Computed values

Within DFT-r2SCAN, a-Ga-Zn-O (Ga:Zn = 1:5) containing an F_i defect (site of a threefold-coordinated fluoride anion at charge -1, F bound to Ga at 1.99 Å and Zn at 2.13 and 2.19 Å, E_F at the bottom of the conduction band, with respect to ½F2) (remark: a learned potential made the glass; not checked against measurements; one site in one model) is found to have a formation energy (charge -1) of -3.19 eV.
An unsupported 0.21-nm-thick nanosheet with (111) faces, made of copper (Fm-3m, no. 225) (number of atomic layers N = 1) was studied in PBEsol on rescaled r2SCAN geometries, where its density of states at the Fermi level equals 0.272 states/(eV atom).
Within transition-state theory on PBE0-D3(BJ) with Lindemann falloff, the gas-phase reaction BH2N(C(CH3)(NCH(CH3)2))(CH(CH3)2) → CH3CH(CH3)NC(CH3)NC(CH3)CH3 + BH3 (remark: the same calculation in ωB97M-V missed its lab check on main-group rates; the saddle lies below the separated products) is found to have a log10 of an upper bound on the rate constant in s⁻¹ (300 °C, in 100 Pa of N2) of -4.9.
Within detailed balance with unit sticking on rev-vdW-DF2, atomic I adsorbed on Ru(0001) (remark: this method missed its lab check on binding energies) is found to have a log10 of the desorption rate constant in s⁻¹ (200 °C) of -24.8, a log10 of the desorption rate constant in s⁻¹ (300 °C) of -18.0 and a log10 of the desorption rate constant in s⁻¹ (400 °C) of -13.2.
an isolated pair of neutral Al and Fe atoms (lowest electronic state found, classical scattering by the repulsive part of the potential, by centre-of-mass energy) was studied in scalar-relativistic PBE0 (remark: not checked against measurements), where its momentum-transfer cross section (at 100 eV) equals 2.88 Å², its momentum-transfer cross section (at 300 eV) equals 1.70 Å², its momentum-transfer cross section (at 1000 eV) equals 0.798 Å² and its momentum-transfer cross section (at 3000 eV) equals 0.364 Å².
gaseous Ti(NH2)⁻ (triplet, anion of: amidotitanium) was studied in ωB97M-V//ωB97X-D3(BJ) (remark: the singlet is spin-contaminated, so the true gap is probably about twice this), where its electronic energy of the singlet relative to the triplet equals 0.40 eV.
Within HSE06 (relaxed in HSE06), oxygen interstitial in low-density a-InGaZnO4 with a density of 4.75 g cm⁻³ (at a site where it rests at charge 0 as a peroxide ion, with O bonded to Ga at 1.90 Å, Ga at 1.95 Å, and O bonded to Zn at 2.07 Å, In at 2.33 Å, Fermi level at the conduction band minimum, against ½O2) (remark: a learned potential made the glass; not checked against measurements, and a related check on crystals missed; one site in one model) is found to have a formation energy (charge 0) of 1.01 eV, a formation energy (charge -1) of 0.08 eV and a formation energy (charge -2) of -1.18 eV.
Within transition-state theory on r2SCAN+rVV10, the reaction Si-O + H2O → Si-OH + H-O of one molecule with one Si-O bond in organosilicate glass (SiCOH) with CH2 as a quarter of its bridges (modelled as Si32C16O48H32) (at one 1.62 Å bond picked for a low product, with the attacked Si bonded to 4 O, and the leaving O to 2 Si at an angle of 162° to the bond) (remark: not checked against measurements; the glass is a bond-switching model; no tunnelling or back reaction) is found to have a log10 of the prefactor in s⁻¹ (including the zero-point term, 900 °C) of 12.1.